ZB AsGa, vacant gallium site, charge 0, spin 3/2, about C3v symmetry, nucleus: As with 3 Ga at 2.46 Å, with the most spin
functional: HSE06
remark: the isotropic part lacks core polarization; in a test radical the isotropic part was over 25% off the all-electron value
smallest-magnitude principal value of the ⁷⁵As hyperfine tensor: 52.4 MHz
⁷⁵As A-tensor principal value (second largest in magnitude): 52.4 MHz
largest-magnitude principal value of the ⁷⁵As hyperfine tensor: 235 MHz

gas-phase abstraction reaction of H atoms with ZrF4 to give ZrF3 and HF
functional: PW6B95-D3(BJ)//ωB97X-D3(BJ)
remark: the same calculation in ωB97M-V missed its lab check on transition metals' reaction enthalpies
reaction enthalpy ΔH_r (298 K): 85.1 kJ/mol

β-LiAl (Fd-3m)
functional: r²SCAN
remark: not checked against measurements
ballistic conductance per unit area across the (001) plane: 0.177 ×10¹⁵ S/m²
ballistic conductance per unit area across the (110) plane: 0.179 ×10¹⁵ S/m²
ballistic conductance per unit area across the (111) plane: 0.176 ×10¹⁵ S/m²
average Sharvin conductance per unit area over all plane orientations: 0.178 ×10¹⁵ S/m²

gas-phase reaction ZnF2 + NH3 → ZnF(NH2) + HF
functional: transition-state theory on r²SCAN-D4//PBE0-D3(BJ)
remark: not checked against measurements; the saddle lies below the separated products; the reactants first form a complex; the barrier from the reactants' complex may be much higher
log10 of the pseudo-first-order rate constant in s⁻¹ at 100 Pa of co-reactant and 200 °C: 3.2
log10 of the pseudo-first-order rate constant in s⁻¹ at 100 Pa of co-reactant and 300 °C: 4.0
log10 of the pseudo-first-order rate constant in s⁻¹ at 100 Pa of co-reactant and 400 °C: 4.5

interstitial F in amorphous In-Ga oxide (In:Ga = 3:1), Fermi level at the conduction band minimum, against ½F2
functional: HISS
remark: a learned potential made the glass; not checked against measurements
site-to-site standard deviation of the formation energy in charge state -1: 0.29 eV

a Ga vacancy near the interface of Al2O3 on GaN(0001), 1.6 Å into the GaN from interface 2, the N face, (000-1), of GaN against Al2O3, at a site bonded to 4 N
functional: HSE06
remark: one site in one model; a metastable level; the defect moves or rebonds away from this site; this method missed its lab check; includes rebonding
optical (vertical) defect level for charge +1 → 0, referenced to the valence band edge of GaN: 3.19 eV
relaxation energy after the vertical transition from charge +1 to 0: 2.02 eV
optical (vertical) defect level for charge 0 → +1, referenced to the valence band edge of GaN: -0.07 eV
relaxation energy after the vertical transition from charge 0 to +1: 1.23 eV
ΔQ = (Σ m_i ΔR_i²)^½ between charge states +1 and 0: 11.1 amu^½ Å

pristine Ru(0001), bis(ethylcyclopentadienyl)ruthenium adsorbed on a full inhibitor layer of butanoic acid (bound by nPrCOOH → C4H7O2* + ½ H2; 6.3 per nm²), 1.57 nm² supercell, gas pressure 10 Pa
functional: transition-state theory on optB88-vdW//r²SCAN+rVV10
remark: not checked against measurements; with estimated vibrations
log10 θ_eq of the intact molecule at 250 °C, neglecting reactions: -8.1

Pt substituting for one Nb atom at a depth of 3.3 Å in Si-terminated NbSi2(10-12)
functional: r²SCAN+rVV10 on rescaled rev-vdW-DF2 geometries
remark: the same calculation in rev-vdW-DF2 missed its lab check on pure metals
ΔE_sub (Pt from Pt(s), Nb to Nb(s)): 1.22 eV
ΔE_seg (this site minus the equivalent site at 4.1 Å depth): -0.43 eV